{"formula": "ordered Hf0.5Ti0.5TaO4", "sg": "#10", "case": "under 7.5 GPa", "xc": "r²SCAN", "a [Å]": 4.736, "cell parameter along the b axis [Å]": 3.072, "c-axis length [Å]": 9.421, "calculated density [g/cm^3]": 8.679, "mean nearest-neighbour (NN) spacing [Å]": 1.992}
{"formula": "Ca2Ni6Cu3Ag", "sg": "#44", "case": "+1.5% [001] uniaxial strain", "xc": "r²SCAN", "a [Å]": 4.932, "cell parameter along the b axis [Å]": 8.065, "c-axis length [Å]": 8.718, "calculated density [g/cm^3]": 7.000, "mean nearest-neighbour (NN) spacing [Å]": 2.500, "smallest first-neighbour distance of calcium [Å]": 2.824}
{"formula": "A15 Mo3Ge", "sg": "Pm-3n", "case": "at 6 GPa", "xc": "r²SCAN", "a [Å]": 4.904, "calculated density [g/cm^3]": 10.15, "mean nearest-neighbour (NN) spacing [Å]": 2.524, "smallest first-neighbour distance of germanium [Å]": 2.741, "longest Ge bond length in the first coordination shell [Å]": 2.741, "ΔV/V0 [%]": -2.228, "experiment": "Mo3Ge (cubic, Pm-3n) at ambient pressure: a = 4.93 Å, density 9.7 g/cm³"}
{"formula": "CoPtPd2Si5", "sg": "P3m1", "xc": "r²SCAN", "a [Å]": 3.737, "c-axis length [Å]": 11.34, "calculated density [g/cm^3]": 7.352, "mean nearest-neighbour (NN) spacing [Å]": 2.347, "smallest first-neighbour distance of cobalt [Å]": 2.151, "longest Co bond length in the first coordination shell [Å]": 2.647}
{"formula": "rammelsbergite (NiAs2)", "sg": "Pnnm", "case": "+1.5% biaxial strain in the (001) plane", "xc": "r²SCAN", "a [Å]": 4.826, "cell parameter along the b axis [Å]": 5.857, "c-axis length [Å]": 3.501, "calculated density [g/cm^3]": 7.000, "mean nearest-neighbour (NN) spacing [Å]": 2.373, "smallest first-neighbour distance of nickel [Å]": 2.373, "experiment": "NiAs2 (oP6, Pnnm): a = 4.79 Å (on the paper's own axes); unstrained NiAs2 (rammelsbergite, Pnnm): density 7.1 g/cm³ (specific gravity of natural mineral, ±0.1)"}
{"formula": "B6As5Sb", "sg": "#8", "case": "-1% (001) biaxial strain", "xc": "HSE", "a [Å]": 17.64, "cell parameter along the b axis [Å]": 3.394, "c-axis length [Å]": 5.959, "calculated density [g/cm^3]": 5.528, "mean nearest-neighbour (NN) spacing [Å]": 2.061, "smallest first-neighbour distance of arsenic [Å]": 2.017}
{"formula": "PtNi2In4", "sg": "#166", "case": "+3% [0001] uniaxial strain", "xc": "r²SCAN", "a [Å]": 4.101, "c-axis length [Å]": 27.86, "calculated density [g/cm^3]": 9.477, "mean nearest-neighbour (NN) spacing [Å]": 2.635, "smallest first-neighbour distance of platinum [Å]": 2.648, "longest Pt bond length in the first coordination shell [Å]": 2.760}
{"formula": "HfSn3S6Se2", "sg": "#156", "xc": "HSE06+D3", "a [Å]": 3.681, "c-axis length [Å]": 24.73, "calculated density [g/cm^3]": 5.064, "mean nearest-neighbour (NN) spacing [Å]": 2.586, "smallest first-neighbour distance of hafnium [Å]": 2.547, "longest Hf bond length in the first coordination shell [Å]": 2.547}